Calculated properties

Q: What does r2SCAN+rVV10 give for a shorted PbTiO3-based FeCAP (P4mm phase, (001) orientation) with Pd(001) electrodes (16 cation planes thick, ending in TiO2 below and PbO above, fcc Pd strained to fit the film, abrupt single-domain model, polarized toward the top interface, planes counted from the interface that the polarization points away from) (remark: not checked against measurements)?
A: The layer-resolved out-of-plane cation–anion polar shift (cation layer 13) is 0.31 Å, the layer-resolved out-of-plane cation–anion polar shift (cation layer 14) is 0.43 Å, the layer-resolved out-of-plane cation–anion polar shift (cation layer 15) is 0.32 Å and the layer-resolved out-of-plane cation–anion polar shift (cation layer 16) is 0.43 Å.

Task: estimate the r2SCAN+rVV10 result for a shorted PbTiO3-based FeCAP (P4mm phase, (001) orientation) with Pt(001) electrodes (17 cation planes thick, ending in TiO2, fcc Pt strained to fit the film, abrupt single-domain model, with Hf in place of all the outermost cations at its top interface, polarized toward the top interface, planes counted from the interface that the polarization points away from) (remark: not checked against measurements).
Answer: layer-resolved out-of-plane cation–anion polar shift (cation layer 13) 0.38 Å, layer-resolved out-of-plane cation–anion polar shift (cation layer 14) 0.54 Å, layer-resolved out-of-plane cation–anion polar shift (cation layer 15) 0.38 Å, layer-resolved out-of-plane cation–anion polar shift (cation layer 16) 0.53 Å and layer-resolved out-of-plane cation–anion polar shift (cation layer 17) 0.66 Å

Task: estimate the r2SCAN+rVV10 result for a short-circuited capacitor of tetragonal P4mm BaTiO3(001) with Ru-terminated RuAl(001) electrodes (17 cation planes thick, ending in TiO2, CsCl-type RuAl strained to fit the film, abrupt single-domain model, planes counted from the interface that the polarization points away from) (remark: not checked against measurements; the electrode is strained by up to 5.9%).
Answer: layer-resolved out-of-plane cation–anion polar shift (cation layer 13) 0.11 Å, layer-resolved out-of-plane cation–anion polar shift (cation layer 14) 0.09 Å, layer-resolved out-of-plane cation–anion polar shift (cation layer 15) 0.10 Å, layer-resolved out-of-plane cation–anion polar shift (cation layer 16) 0.08 Å and layer-resolved out-of-plane cation–anion polar shift (cation layer 17) 0.11 Å

Task: estimate the r2SCAN+rVV10 result for a shorted KNbO3-based FeCAP (P4mm phase, (001) orientation) with Rh(001) electrodes (17 cation planes thick, ending in KO, fcc Rh strained to fit the film, abrupt single-domain model, planes counted from the interface that the polarization points away from) (remark: not checked against measurements).
Answer: layer-resolved out-of-plane cation–anion polar shift (cation layer 13) 0.08 Å, layer-resolved out-of-plane cation–anion polar shift (cation layer 14) 0.13 Å, layer-resolved out-of-plane cation–anion polar shift (cation layer 15) 0.06 Å, layer-resolved out-of-plane cation–anion polar shift (cation layer 16) 0.16 Å and layer-resolved out-of-plane cation–anion polar shift (cation layer 17) -0.22 Å

Q: What does r2SCAN+rVV10 give for a shorted capacitor of tetragonal (P4mm) KNbO3 (001) between TiN(001) electrodes (17 cation planes thick, ending in KO, rock-salt TiN strained to fit the film, abrupt single-domain model, polarity named as it started, planes counted from the interface that the polarization points away from) (remark: not checked against measurements; the electrode is strained by up to 6.0%; the film lost most of its polarization as it relaxed)?
A: The layer-resolved out-of-plane cation–anion polar shift (cation layer 13) is -0.08 Å, the layer-resolved out-of-plane cation–anion polar shift (cation layer 14) is -0.15 Å, the layer-resolved out-of-plane cation–anion polar shift (cation layer 15) is -0.13 Å, the layer-resolved out-of-plane cation–anion polar shift (cation layer 16) is -0.19 Å and the layer-resolved out-of-plane cation–anion polar shift (cation layer 17) is -0.38 Å.

Q: What does r2SCAN+rVV10 give for a shorted KNbO3-based FeCAP (P4mm phase, (001) orientation) with Ag(001) electrodes (17 cation planes thick, ending in NbO2, fcc Ag strained to fit the film, abrupt single-domain model, polarity named as it started, planes counted from the interface that the polarization points away from) (remark: not checked against measurements; the film lost most of its polarization as it relaxed)?
A: The layer-resolved out-of-plane cation–anion polar shift (cation layer 13) is -0.12 Å, the layer-resolved out-of-plane cation–anion polar shift (cation layer 14) is -0.10 Å, the layer-resolved out-of-plane cation–anion polar shift (cation layer 15) is -0.19 Å, the layer-resolved out-of-plane cation–anion polar shift (cation layer 16) is -0.14 Å and the layer-resolved out-of-plane cation–anion polar shift (cation layer 17) is -0.23 Å.

Q: What does r2SCAN+rVV10 give for a shorted BaTiO3-based FeCAP (P4mm phase, (001) orientation) with V(001) electrodes (17 cation planes thick, ending in BaO, bcc V strained to fit the film, abrupt single-domain model, polarity named as it started, planes counted from the interface that the polarization points away from) (remark: not checked against measurements; the electrode is strained by up to 5.9%; the film lost most of its polarization as it relaxed)?
A: The layer-resolved out-of-plane cation–anion polar shift (cation layer 13) is -0.11 Å, the layer-resolved out-of-plane cation–anion polar shift (cation layer 14) is -0.17 Å, the layer-resolved out-of-plane cation–anion polar shift (cation layer 15) is -0.18 Å, the layer-resolved out-of-plane cation–anion polar shift (cation layer 16) is -0.23 Å and the layer-resolved out-of-plane cation–anion polar shift (cation layer 17) is -0.52 Å.

Q: What does r2SCAN+rVV10 give for a shorted BaTiO3-based FeCAP (P4mm phase, (001) orientation) with Pt(001) electrodes (17 cation planes thick, ending in BaO, at -2% biaxial strain, fcc Pt strained to fit the film, abrupt single-domain model, planes counted from the interface that the polarization points away from) (remark: not checked against measurements)?
A: The layer-resolved out-of-plane cation–anion polar shift (cation layer 13) is 0.22 Å, the layer-resolved out-of-plane cation–anion polar shift (cation layer 14) is 0.21 Å, the layer-resolved out-of-plane cation–anion polar shift (cation layer 15) is 0.23 Å, the layer-resolved out-of-plane cation–anion polar shift (cation layer 16) is 0.20 Å and the layer-resolved out-of-plane cation–anion polar shift (cation layer 17) is 0.28 Å.

Q: What does r2SCAN+rVV10 give for a shorted capacitor of tetragonal (P4mm) BaTiO3 (001) between SrO-ended SrRuO3(001) electrodes (13 cation planes thick, ending in TiO2, cubic perovskite SrRuO3 strained to fit the film, abrupt single-domain model, planes counted from the interface that the polarization points away from) (remark: not checked against measurements)?
A: The layer-resolved out-of-plane cation–anion polar shift (cation layer 13) is 0.03 Å.

Q: What does r2SCAN+rVV10 give for a shorted capacitor of tetragonal (P4mm) BaTiO3 (001) between TiC(001) electrodes (17 cation planes thick, ending in BaO, rock-salt TiC strained to fit the film, abrupt single-domain model, planes counted from the interface that the polarization points away from) (remark: not checked against measurements; the electrode is strained by up to 8.2%)?
A: The layer-resolved out-of-plane cation–anion polar shift (cation layer 13) is 0.13 Å, the layer-resolved out-of-plane cation–anion polar shift (cation layer 14) is 0.15 Å, the layer-resolved out-of-plane cation–anion polar shift (cation layer 15) is 0.14 Å, the layer-resolved out-of-plane cation–anion polar shift (cation layer 16) is 0.14 Å and the layer-resolved out-of-plane cation–anion polar shift (cation layer 17) is 0.13 Å.

Q: What does r2SCAN+rVV10 give for a shorted capacitor of tetragonal (P4mm) BaTiO3 (001) between NiO2-ended LaNiO3(001) electrodes (17 cation planes thick, ending in BaO, cubic perovskite LaNiO3 strained to fit the film, abrupt single-domain model, planes counted from the interface that the polarization points away from) (remark: not checked against measurements)?
A: The layer-resolved out-of-plane cation–anion polar shift (cation layer 13) is 0.07 Å, the layer-resolved out-of-plane cation–anion polar shift (cation layer 14) is 0.09 Å, the layer-resolved out-of-plane cation–anion polar shift (cation layer 15) is 0.07 Å, the layer-resolved out-of-plane cation–anion polar shift (cation layer 16) is 0.09 Å and the layer-resolved out-of-plane cation–anion polar shift (cation layer 17) is 0.10 Å.

Task: estimate the r2SCAN+rVV10 result for a short-circuited capacitor of tetragonal P4mm KNbO3(001) with Ru-terminated RuAl(001) electrodes (17 cation planes thick, ending in KO, CsCl-type RuAl strained to fit the film, abrupt single-domain model, planes counted from the interface that the polarization points away from) (remark: not checked against measurements; the electrode is strained by up to 5.8%).
Answer: layer-resolved out-of-plane cation–anion polar shift (cation layer 13) 0.08 Å, layer-resolved out-of-plane cation–anion polar shift (cation layer 14) 0.14 Å, layer-resolved out-of-plane cation–anion polar shift (cation layer 15) 0.06 Å, layer-resolved out-of-plane cation–anion polar shift (cation layer 16) 0.13 Å and layer-resolved out-of-plane cation–anion polar shift (cation layer 17) -0.21 Å

Task: estimate the r2SCAN+rVV10 result for a shorted PbZr0.5Ti0.5O3-based FeCAP (P4mm phase, (001) orientation) with Ag(001) electrodes (17 cation planes thick, ending in PbO, ordered alloy, fcc Ag strained to fit the film, single domain, planes counted from the interface that the polarization points away from) (remark: not checked against measurements; an interface reacted).
Answer: layer-resolved out-of-plane cation–anion polar shift (cation layer 13) 0.47 Å, layer-resolved out-of-plane cation–anion polar shift (cation layer 14) 0.35 Å, layer-resolved out-of-plane cation–anion polar shift (cation layer 15) 0.47 Å, layer-resolved out-of-plane cation–anion polar shift (cation layer 16) 0.36 Å and layer-resolved out-of-plane cation–anion polar shift (cation layer 17) 0.43 Å

Q: What does r2SCAN+rVV10 give for a shorted KNbO3-based FeCAP (P4mm phase, (001) orientation) with Al(001) electrodes (17 cation planes thick, ending in NbO2, fcc Al strained to fit the film, abrupt single-domain model, planes counted from the interface that the polarization points away from) (remark: not checked against measurements)?
A: The layer-resolved out-of-plane cation–anion polar shift (cation layer 13) is 0.12 Å, the layer-resolved out-of-plane cation–anion polar shift (cation layer 14) is 0.07 Å, the layer-resolved out-of-plane cation–anion polar shift (cation layer 15) is 0.07 Å, the layer-resolved out-of-plane cation–anion polar shift (cation layer 16) is 0.02 Å and the layer-resolved out-of-plane cation–anion polar shift (cation layer 17) is -0.02 Å.

Task: estimate the r2SCAN+rVV10 result for a shorted capacitor of tetragonal (P4mm) BaTiO3 (001) between MoO2-ended SrMoO3(001) electrodes (17 cation planes thick, ending in BaO, cubic perovskite SrMoO3 strained to fit the film, abrupt single-domain model, planes counted from the interface that the polarization points away from) (remark: not checked against measurements).
Answer: layer-resolved out-of-plane cation–anion polar shift (cation layer 13) 0.07 Å, layer-resolved out-of-plane cation–anion polar shift (cation layer 14) 0.08 Å, layer-resolved out-of-plane cation–anion polar shift (cation layer 15) 0.04 Å, layer-resolved out-of-plane cation–anion polar shift (cation layer 16) 0.03 Å and layer-resolved out-of-plane cation–anion polar shift (cation layer 17) -0.01 Å

Q: What does r2SCAN+rVV10 give for a short-circuited thin-film capacitor of (001)-oriented P4mm KNbO3 contacted by the SrO planes of two SrNbO3(001) electrodes (17 cation planes thick, ending in NbO2, cubic perovskite SrNbO3 strained to fit the film, abrupt single-domain model, planes counted from the interface that the polarization points away from) (remark: not checked against measurements)?
A: The layer-resolved out-of-plane cation–anion polar shift (cation layer 13) is -0.10 Å, the layer-resolved out-of-plane cation–anion polar shift (cation layer 14) is -0.09 Å, the layer-resolved out-of-plane cation–anion polar shift (cation layer 15) is -0.17 Å, the layer-resolved out-of-plane cation–anion polar shift (cation layer 16) is -0.20 Å and the layer-resolved out-of-plane cation–anion polar shift (cation layer 17) is -0.25 Å.